Task: estimate the DFT-r2SCAN result for Ba2YCu3O8 (P4/mmm, tetragonal) (ε_biax = +1.5% in the (100) plane, all other strains zero).
Answer: density of states within about 0.4 eV of the Fermi level 0.481 states/eV per atom, energy relative to the unstrained cell 4.468 meV/atom and mean in-plane stress, positive in tension 4.167 GPa

Task: estimate the DFT-PBE result for Nb3CN2 (C2/m, monoclinic) (under biaxial strain of -0.75% in the (001) plane).
Answer: density of states within about 0.4 eV of the Fermi level 0.429 states/eV per atom, energy relative to the unstrained cell 2.206 meV/atom and mean in-plane stress, positive in tension -4.259 GPa

Task: estimate the DFT (LDA) result for Ta4RhAl11 (C222, orthorhombic).
Answer: density of states within about 0.4 eV of the Fermi level 0.402 states/eV per atom

Task: estimate the DFT-PBE result for PdPt2Te3 (Cmc2_1, orthorhombic) (ε_biax = +2% in the (001) plane, all other strains zero).
Answer: density of states within about 0.4 eV of the Fermi level 0.591 states/eV per atom and mean in-plane stress, positive in tension 4.368 GPa

Task: estimate the DFT-r2SCAN result for ordered Ta0.5Nb0.5O2 (I4_1md, tetragonal).
Answer: density of states within about 0.4 eV of the Fermi level 0.406 states/eV per atom

Q: What does DFT-PBE give for CoAg2Al (P3m1) (spins alternating (0001) planes)?
A: The density of states within about 0.4 eV of the Fermi level is 0.660 states/eV per atom, the largest spin moment on one atom is 1.259 μB and the energy relative to the ferromagnetic start is -1.34 meV per Co atom.

Task: estimate the DFT (LDA) result for Hf2WTiO8 (Pm, monoclinic).
Answer: density of states within about 0.4 eV of the Fermi level 0.387 states/eV per atom and largest spin moment on one atom 0.028 μB

Q: What does DFT (LDA) give for In2NAs (Pm)?
A: The density of states within about 0.4 eV of the Fermi level is 0.129 states/eV per atom.

Task: estimate the DFT-PBE result for Sb3B5As8 (Pm, monoclinic) (with the lattice vectors of Al3B5As8) (remark: doubtful).
Answer: density of states within about 0.4 eV of the Fermi level 0.278 states/eV per atom

Task: estimate the PBE+D3(BJ) result for ordered VS1.5Se0.5 (P3m1, trigonal).
Answer: density of states within about 0.4 eV of the Fermi level 0.506 states/eV per atom, spin polarisation near the Fermi level -14.93 % and largest spin moment on one atom 0.740 μB

Q: What does DFT (LDA) give for ZrGeSi2Se8 (I-4)?
A: The density of states within about 0.4 eV of the Fermi level is 0.409 states/eV per atom.

Q: What does DFT-PBEsol give for RuCo2Ni2Si10 (I4mm) (at 8 GPa)?
A: The density of states within about 0.4 eV of the Fermi level is 0.268 states/eV per atom.

Task: estimate the WC result for FeCo6Pt7 (P4/mmm, tetragonal) (10 GPa).
Answer: density of states within about 0.4 eV of the Fermi level 1.141 states/eV per atom, spin polarisation near the Fermi level -52.19 % and largest spin moment on one atom 2.885 μB

Task: estimate the DFT-PBE result for BaSrHfNbO6 (P4_2/mmc, tetragonal).
Answer: density of states within about 0.4 eV of the Fermi level 0.235 states/eV per atom and energy relative to the F-43m order -1.951 meV/atom

Task: estimate the revTPSS result for ordered Ba0.5Sr0.5Hg5 (P6/mmm, hexagonal).
Answer: density of states within about 0.4 eV of the Fermi level 0.414 states/eV per atom

Task: estimate the r²SCAN+D3(BJ) result for NbMo3S8 (Pmm2) (-1.2% biaxial strain in the (010) plane).
Answer: density of states within about 0.4 eV of the Fermi level 0.229 states/eV per atom, energy relative to the unstrained cell 4.832 meV/atom and mean in-plane stress, positive in tension -3.422 GPa

Q: What does r²SCAN+rVV10 give for HgFeAl4S8 (F-43m, cubic)?
A: The density of states within about 0.4 eV of the Fermi level is 0.181 states/eV per atom, the spin polarisation near the Fermi level is -99.96 % and the largest spin moment on one atom is 3.422 μB.

Q: What does DFT-PBE give for HfTaTiVSi8 (Cm, monoclinic) (-1% uniaxial deformation along [010])?
A: The density of states within about 0.4 eV of the Fermi level is 0.440 states/eV per atom.

Q: What does DFT-PBEsol give for NbTi3Si8 (Pmm2, orthorhombic) (remark: doubtful: the average over energy may be far from the value at the Fermi level itself, and can even change the other way)?
A: The density of states within about 0.4 eV of the Fermi level is 0.330 states/eV per atom.

Q: What does DFT-r2SCAN give for BaPbNb2O6 (P4/mmm, tetragonal) (P4/mmm configuration, 67% heteroatomic pairs)?
A: The density of states within about 0.4 eV of the Fermi level is 0.287 states/eV per atom and the energy relative to the Fm-3m order is 2.254 meV/atom.

Task: estimate the DFT-PBEsol result for Fe2AlO4 spinel (Fd-3m) (+0.75% biaxial strain in the (111) plane).
Answer: density of states within about 0.4 eV of the Fermi level 0.452 states/eV per atom, spin polarisation near the Fermi level -67.51 %, largest spin moment on one atom 3.829 μB, energy relative to the unstrained cell 0.830 meV/atom and mean in-plane stress, positive in tension 2.279 GPa

Task: estimate the DFT-PBE result for GeCO4 (P4/nbm) (on the lattice of SnCO4) (remark: doubtful).
Answer: density of states within about 0.4 eV of the Fermi level 0.550 states/eV per atom

Task: estimate the DFT-r2SCAN result for Ti6TaVC4 (Cm, monoclinic) (9 GPa).
Answer: density of states within about 0.4 eV of the Fermi level 0.565 states/eV per atom

Q: What does DFT-PBE give for Mn5Pd (P-3m1, trigonal) (with the lattice vectors of Co5Pd) (remark: doubtful)?
A: The density of states within about 0.4 eV of the Fermi level is 1.367 states/eV per atom.

Q: What does DFT-PBE give for Co2Al13Cd (Amm2, orthorhombic) (ε_biax = +1% in the (001) plane, all other strains zero)?
A: The density of states within about 0.4 eV of the Fermi level is 0.441 states/eV per atom, the energy relative to the unstrained cell is 2.037 meV/atom and the mean in-plane stress, positive in tension is 1.956 GPa.

Task: estimate the DFT-PBE result for HfZrNbN3 (P-3m1, trigonal) (under biaxial strain of +3% in the (0001) plane).
Answer: density of states within about 0.4 eV of the Fermi level 0.358 states/eV per atom

Task: estimate the DFT-PBE result for Mo3P (I-42m, tetragonal) (-1.5% uniaxial deformation along [001]).
Answer: density of states within about 0.4 eV of the Fermi level 0.666 states/eV per atom

Task: estimate the DFT (LDA) result for Al6N3P2As (P3m1, trigonal).
Answer: density of states within about 0.4 eV of the Fermi level 0.076 states/eV per atom

Q: What does DFT-r2SCAN give for PbSiCSn (Cm) (at 1.5 GPa)?
A: The density of states within about 0.4 eV of the Fermi level is 0.306 states/eV per atom.

Q: What does DFT-r2SCAN give for ordered W0.5Mo0.5N (P3m1, trigonal)?
A: The density of states within about 0.4 eV of the Fermi level is 0.360 states/eV per atom.

Task: estimate the DFT-PBE result for Fe5B2Si (I4/mcm, tetragonal) (under biaxial strain of -1.6% in the (001) plane).
Answer: density of states within about 0.4 eV of the Fermi level 0.838 states/eV per atom, spin polarisation near the Fermi level -40.28 %, largest spin moment on one atom 1.998 μB and mean in-plane stress, positive in tension -5.466 GPa

Task: estimate the SCAN result for ordered CoGe0.625Si0.375 (R3, rhombohedral) (under +6.75% shear between [0001] and [1-100]).
Answer: density of states within about 0.4 eV of the Fermi level 0.438 states/eV per atom